{"compound": "calcium nitride chloride", "space_group": "R-3m", "method": "G0W0@r2SCAN", "calculated difference between the direct and fundamental G0W0 band gaps without excitonic effects [eV]": 0.00}
{"compound": "sodium hexafluorophosphate", "space_group": "R-3", "method": "G0W0@r2SCAN", "calculated difference between the direct and fundamental G0W0 band gaps without excitonic effects [eV]": 0.08}
{"compound": "ScAlF6", "space_group": "Fm-3m", "method": "G0W0@r2SCAN", "calculated difference between the direct and fundamental G0W0 band gaps without excitonic effects [eV]": 0.00}
{"compound": "Nb₂Zn₃Cs₂S₉", "space_group": "P1", "method": "G0W0@r2SCAN", "calculated difference between the direct and fundamental G0W0 band gaps without excitonic effects [eV]": 0.00}
{"compound": "LiNaKP", "space_group": "F-43m", "method": "G0W0@r2SCAN", "calculated difference between the direct and fundamental G0W0 band gaps without excitonic effects [eV]": 0.00}
{"compound": "NaMg2PS", "space_group": "P3m1", "method": "G0W0@r2SCAN", "calculated difference between the direct and fundamental G0W0 band gaps without excitonic effects [eV]": 0.00}
{"compound": "Li3TaS4", "space_group": "Pmn21", "method": "G0W0@r2SCAN", "calculated difference between the direct and fundamental G0W0 band gaps without excitonic effects [eV]": 0.07}
{"compound": "MoSi₂N₄", "space_group": "P6₃/mmc", "method": "G0W0@r2SCAN", "calculated difference between the direct and fundamental G0W0 band gaps without excitonic effects [eV]": 0.38}